DFT results

compound, symmetry, system, theory, result
HfZrPt2AlBi, "I-4, no. 82", +2% [001] uniaxial strain, DFT-HSE06, computed E_g^dir 1.201 eV
Sr2CaRuO6, "I4/m, no. 87", "under biaxial strain of -2.4% in the (001) plane, other dimensions fixed", DFT-r2SCAN, computed band gap 0.00 eV
lanthanum yttrium oxide, "R-3, no. 148", at 9 gigapascals, DFT-HSE06, computed E_g^dir 5.970 eV
YPdGeSi, "Cmcm, no. 63", -, DFT-PBEsol, mean atomic volume 18.3 Å3/atom